## hexagonal Pa1 Pt3(0001) (P6<sub>3</sub>/mmc), slab: large
BEEF-vdW, on RPBE's structures results
ΔE<sub>ads</sub> of C* (DFT, BEEF-vdW): 2.82 eV
ΔE<sub>ads</sub> of O* (DFT, BEEF-vdW): -1.37 eV
carbon adsorption energy minus oxygen adsorption energy with the BEEF-vdW functional: 4.18 eV

## tetragonal Ni2 Pd1 Ti1(111) (P4/mmm), slab: large
BEEF-vdW, on RPBE's structures results
ΔE<sub>ads</sub> of C* (DFT, BEEF-vdW): 2.04 eV
ΔE<sub>ads</sub> of O* (DFT, BEEF-vdW): -1.10 eV
carbon adsorption energy minus oxygen adsorption energy with the BEEF-vdW functional: 3.14 eV

## tetragonal Al1 Pt4 Zn3(104) (P4/mmm), slab: large
BEEF-vdW, on RPBE's structures results
ΔE<sub>ads</sub> of C* (DFT, BEEF-vdW): 3.28 eV
ΔE<sub>ads</sub> of O* (DFT, BEEF-vdW): -0.63 eV
carbon adsorption energy minus oxygen adsorption energy with the BEEF-vdW functional: 3.90 eV

## rhombohedral Bi3 In10 Ni12 Sn1(0001) (R3m), slab: large
BEEF-vdW, on RPBE's structures results
ΔE<sub>ads</sub> of C* (DFT, BEEF-vdW): 2.97 eV
CH<sub>3</sub> adsorption energy (BEEF-vdW): 0.99 eV
ΔΔE_ads(C − CH<sub>3</sub>) from DFT with BEEF-vdW: 1.98 eV